Calculated properties

compound & system & method & remark & shortest bond distance from the H atom, to a neighboring Ti [angstrom] & net Bader charge of the H atom [e] \\
\hline
interstitial H in a stack of amorphous HfO2 between TiN(001) electrodes & 3.2 Å inside the electrode from interface 1, 8.6×10¹³ per cm² & DFT-r2SCAN & one site in one model & 1.77 & -0.39 \\